First-principles data

## tetragonal Ca2InSn [P4/mmm, No. 123]
HSE06 results
bulk modulus: 38 GPa